Calculated properties

crystal; symmetry; method; remark; net spin moment [μB per atom]
KScCl3; Pnma; DFT-r2SCAN; the magnetic order is undecided; 0.20